| Compound | Space group | Theory | Result |
|---|---|---|---|
| Hf3Pd4Bi4 | I-42m | r²SCAN shifted to the HSE06 gap | n∞ 4.54; ion-clamped dielectric constant 20.7; real refractive index (589 nm) 5.08; optical birefringence (λ → ∞) 0.092; birefringence value (Δn) at λ = 589 nm 0.149; photon energy at which the direct absorption coefficient reaches 1 μm⁻¹ 0.99 eV |
| Li2SrPbCl6 | R3, No. 146 | r²SCAN+rVV10 shifted to the HSE06 gap | n∞ 1.85; ion-clamped dielectric constant 3.42; real refractive index (589 nm) 1.89; optical birefringence (λ → ∞) 0.032; birefringence value (Δn) at λ = 589 nm 0.035; Abbe coefficient 30 |